Computed values

crystal & symmetry & theory & remark & calculated band gap [eV] \\
\hline
Ag4ZnIn2 & C2/m, no. 12 & DFT (r2SCAN) & - & 0.00 \\
LaAm4O(BO3)3 & Cm, no. 8 & hybrid DFT (HSE06) & - & 0.72 \\
KLaS4 & P4/nbm, no. 125 & hybrid DFT (HSE06) & - & 2.28 \\
V2Fe3Si & P63/mmc, no. 194 & hybrid DFT (HSE06) & - & 0.00 \\
BaAs2O6 & P-31m & hybrid DFT (HSE06) & - & 5.46 \\
Ta2PdSe2S4 & C2/m, no. 12 & hybrid DFT (HSE06) & - & 0.00 \\
alpha-indium iodate & - & hybrid DFT (HSE06) & - & 5.03 \\
La2SiTe & P4/mmm, no. 123 & r2SCAN+rVV10 & - & 0.00 \\
Cs2Sn2SeS2 & C2/m, no. 12 & hybrid DFT (HSE06) & - & 0.94 \\
Co5RhS8 & F-43m, no. 216 & hybrid DFT (HSE06) & - & 0.73 \\
Ac(HF)(BF4)2F & P21/m, no. 11 & DFT (r2SCAN) & - & 8.71 \\
Cs2HBr & R3m & hybrid DFT (HSE06) & - & 3.97 \\
Sr3CrTi2O9 & C2/m, no. 12 & hybrid DFT (HSE06) & - & 1.79 \\
RaPm2PdO5 & P4/mbm, no. 127 & hybrid DFT (HSE06) & 4f levels left out & 3.97 \\
Ba2PdRuO6 & I4/m, no. 87 & hybrid DFT (HSE06) & - & 0.40 \\
BaIrCl6 & C2/c, no. 15 & hybrid DFT (HSE06) & - & 1.25 \\
PdPt4Sb2 & P4/mmm, no. 123 & DFT (r2SCAN) & - & 0.00 \\
BiRhF6 & R-3, no. 148 & hybrid DFT (HSE06) & - & 3.69 \\
LiCo2O4 & P2/m, no. 10 & hybrid DFT (HSE06) & - & 2.40 \\
Ca2Rh2Ge & C2/c, no. 15 & DFT (r2SCAN) & - & 0.00 \\
BaPb3Te4 & Cmmm, no. 65 & r2SCAN+rVV10 & - & 1.33 \\
CaMg2Pd2Sn2 & R-3m, no. 166 & DFT (r2SCAN) & - & 0.00 \\
CuIn3As2Se2 & P-4m2, no. 115 & hybrid DFT (HSE06) & - & 0.47 \\
Co3AsO8 & C2/m, no. 12 & hybrid DFT (HSE06) & - & 2.60 \\
rhombohedral silver tantalate & R3c, no. 161 & hybrid DFT (HSE06) & - & 3.45 \\
hexagonal thulium trihydride & P-3c1, no. 165 & hybrid DFT (HSE06) & 4f levels left out & 0.12 \\
Bi4Mg(P2O7)4 & P1, no. 1 & hybrid DFT (HSE06) & - & 1.19 \\
Tl2SrZrSe4 & P2/m, no. 10 & hybrid DFT (HSE06) & - & 0.55 \\
Sr2CuZnGa2 & Ibam & DFT (r2SCAN) & - & 0.00 \\
BaPdPuSe3 & Cmcm, no. 63 & hybrid DFT (HSE06) & - & 0.00 \\
potassium indium tungstate (KInW2O8) & P-3m1, no. 164 & hybrid DFT (HSE06) & - & 6.28 \\
Tl2SiSe2S & C2/m, no. 12 & hybrid DFT (HSE06) & - & 2.21 \\